a-InGaZnO (In:Ga:Zn = 5:1:3), In atom (with a share of the trapped electrons; neighbours O at 2.14, 2.26, 2.28, 2.34 and 2.39 Å; nearest metal In at 2.86 Å; 2.01 Å from the defect) at an O vacancy holding one H (charge -1; as H on metal; the missing O was bonded to 3 In and 1 Zn; nearest metals In at 2.0 Å, In at 2.0 Å, Zn at 2.3 Å, In at 2.5 Å and In at 3.7 Å) by r²SCAN (remark: a learned potential made the glass; it may ionize in a larger cell; metals trap two of the electrons, and in HSE06 such forms are almost never as stable as charge +1) => increase in s-electron count within the atomic sphere relative to the same atom without the defect 0.07
a-InGaZnO (In:Ga:Zn = 1:3:6), Ga atom (with a share of the trapped electrons; neighbours O at 1.89, 1.90 and 2.04 Å; nearest metal Zn at 2.61 Å; 1.52 Å from the defect) at an O vacancy (charge 0; the missing O was bonded to 2 Ga and 2 Zn; nearest metals Ga at 1.5 Å, Zn at 1.6 Å, Zn at 2.3 Å, Ga at 2.7 Å and Ga at 3.5 Å) by r²SCAN (remark: a learned potential made the glass) => increase in s-electron count within the atomic sphere relative to the same atom without the defect 0.12
amorphous In-Ga-Zn oxide (In:Ga:Zn = 2:1:3), In atom (with a share of the trapped electrons; neighbours O at 2.10, 2.30, 2.30, 2.39 and 2.43 Å; nearest metal In at 2.73 Å; 1.76 Å from the defect) at an O vacancy with one H 2.2 Å away (charge -1; as H on metal; the missing O was bonded to 1 Ga and 2 Zn; the metals nearest to the vacant site are In at 1.6 Å, In at 1.8 Å, Ga at 2.5 Å, Zn at 2.6 Å and Zn at 3.2 Å) by r²SCAN (remark: a learned potential made the glass; the structure isn't a minimum in HSE06; metals trap two of the electrons, and in HSE06 such forms are almost never as stable as charge +1; includes a lasting rearrangement of the glass) => increase in s-electron count within the atomic sphere relative to the same atom without the defect 0.10
amorphous Ga-Zn oxide (Ga:Zn = 1:5), Zn atom (with a share of the trapped electrons; neighbours O at 1.99, 2.02 and 2.31 Å; nearest metal Zn at 2.42 Å; 3.27 Å from the defect) at interstitial H (charge -1; as a hydroxyl; nearest metals Zn at 2.5 Å, Zn at 2.5 Å, Zn at 3.3 Å, Zn at 3.4 Å and Zn at 3.6 Å) by r²SCAN (remark: a learned potential made the glass; it may ionize in a larger cell; metals trap two of the electrons, and in HSE06 such forms are almost never as stable as charge +1) => increase in s-electron count within the atomic sphere relative to the same atom without the defect 0.08
Ga-Zn-O in the amorphous phase (Ga:Zn at. ratio 5:1), Ga atom (with a share of the trapped electrons; neighbours O at 1.88, 1.91 and 1.96 Å; nearest metal Zn at 2.36 Å; 3.47 Å from the defect) at interstitial H (charge -1; as a hydroxyl; nearest metals Zn at 2.2 Å, Ga at 2.6 Å, Ga at 2.7 Å, Ga at 2.8 Å and Ga at 2.9 Å) by r²SCAN (remark: a learned potential made the glass; metals trap two of the electrons; includes a lasting rearrangement of the glass) => increase in s-electron count within the atomic sphere relative to the same atom without the defect 0.15
a-InGaZnO (In:Ga:Zn = 10:1:1), Ga atom (with a share of the trapped electrons; neighbours O at 1.87, 1.88 and 1.89 Å; nearest metal In at 2.76 Å; 1.61 Å from the defect) at an O vacancy with one H 2.5 Å away (charge -1; as H on metal; the missing O was bonded to 2 In and 1 Ga; the metals nearest to the vacant site are In at 1.4 Å, Ga at 1.6 Å, In at 2.2 Å, In at 3.2 Å and In at 3.5 Å) by r²SCAN (remark: a learned potential made the glass; metals trap two of the electrons, and in HSE06 such forms are almost never as stable as charge +1) => increase in s-electron count within the atomic sphere relative to the same atom without the defect 0.06
amorphous Ga2O3, Ga atom (with a share of the trapped electrons; neighbours O at 1.89, 1.90 and 1.91 Å; nearest metal Ga at 2.43 Å; 1.56 Å from the defect) at an O vacancy (charge 0; the missing O was bonded to 3 Ga; nearest metals Ga at 1.4 Å, Ga at 1.6 Å, Ga at 2.3 Å, Ga at 3.1 Å and Ga at 3.6 Å) by r²SCAN (remark: a learned potential made the glass) => increase in s-electron count within the atomic sphere relative to the same atom without the defect 0.10
In-Zn-O in the amorphous phase (In:Zn at. ratio 2:1), In atom (with a share of the trapped electrons; neighbours O at 2.08, 2.10, 2.17 and 2.27 Å; nearest metal In at 2.77 Å; 3.09 Å from the defect) at interstitial H (charge -1; as a hydroxyl; nearest metals Zn at 2.4 Å, Zn at 2.5 Å, In at 2.7 Å, In at 2.8 Å and In at 3.0 Å) by r²SCAN (remark: a learned potential made the glass; metals trap two of the electrons, and in HSE06 such forms are almost never as stable as charge +1; includes a lasting rearrangement of the glass) => increase in s-electron count within the atomic sphere relative to the same atom without the defect 0.07